Simulation summary

rhombohedral Bi | PBE (remark: doubtful) | density of states N(E) averaged over approximately EF ± 0.4 eV: 0.164 states/eV per atom | ħω_p,c: 1.842 eV | direction-averaged ρλ: 86.17 10⁻¹⁶ Ω m² | ρλ perpendicular to the c-axis: 77.09 10⁻¹⁶ Ω m² | ρ × λ parallel to the c axis: 112.7 10⁻¹⁶ Ω m²
Bi2TaOsO8 (space group I-4) | revPBE | density of states N(E) averaged over approximately EF ± 0.4 eV: 0.235 states/eV per atom | spin polarisation near the Fermi level: -33.65 % | highest spin magnetic moment among all atomic sites: 0.492 μ_B
Ta2Al3C4 (space group P63/mmc) | revPBE | density of states N(E) averaged over approximately EF ± 0.4 eV: 0.135 states/eV per atom
ordered W0.375Mo0.625N (space group Cm), +3% biaxial strain in the (001) plane | vdW-DF-cx | density of states N(E) averaged over approximately EF ± 0.4 eV: 0.366 states/eV per atom
Ba3W2O8 (space group R-3m) | r2SCAN (remark: doubtful) | density of states N(E) averaged over approximately EF ± 0.4 eV: 0.604 states/eV per atom
ZrMn6Sn6 (space group P6/mmm) | LDA (remark: doubtful: the average over energy may be far from the value at the Fermi level itself, and can even change the other way) | density of states N(E) averaged over approximately EF ± 0.4 eV: 0.592 states/eV per atom | spin polarisation near the Fermi level: 1.50 %
Ti2IrNiSi2 (space group P21/m) | RPBE | density of states N(E) averaged over approximately EF ± 0.4 eV: 0.672 states/eV per atom
Hg2Sn2S2TeSe (space group Pmm2) | PBEsol | density of states N(E) averaged over approximately EF ± 0.4 eV: 0.351 states/eV per atom
WMo3N2 (space group Cm), -3% biaxial strain in the (001) plane | PW91 | density of states N(E) averaged over approximately EF ± 0.4 eV: 0.554 states/eV per atom
Sn6P3I2Cl (space group C2/m), at 0.5 GPa | PBE | density of states N(E) averaged over approximately EF ± 0.4 eV: 0.144 states/eV per atom
Ta3AlC2 (space group P63/mmc) | revTPSS | density of states N(E) averaged over approximately EF ± 0.4 eV: 0.187 states/eV per atom
Fe14CoNi (space group Cmmm), +2% biaxial strain in the (001) plane | PBEsol | density of states N(E) averaged over approximately EF ± 0.4 eV: 0.903 states/eV per atom | spin polarisation near the Fermi level: -1.12 % | highest spin magnetic moment among all atomic sites: 2.473 μ_B | mean in-plane stress σ∥ (positive = tensile): 6.534 GPa